DFT results

| crystal | space group | case | functional | remark | thermoelectric power at 300 K and a carrier density of 1e+18 cm⁻³ [μV K⁻¹] | thermoelectric power at 300 K and a carrier density of 1e+19 cm⁻³ [μV K⁻¹] | thermoelectric power at 300 K and a carrier density of 1e+20 cm⁻³ [μV K⁻¹] | thermoelectric power at 300 K and a carrier density of 1e+21 cm⁻³ [μV K⁻¹] |
|---|---|---|---|---|---|---|---|---|
| stibioclaudetite (AsO3Sb) | - | holes | r²SCAN+SOC | - | 715 | 516 | 319 | 130 |
| LiSbF4 | P213 | holes | r²SCAN+SOC | The holes are so heavy that they may hop rather than move in bands, which the calculation assumes | 810 | 612 | 413 | 211 |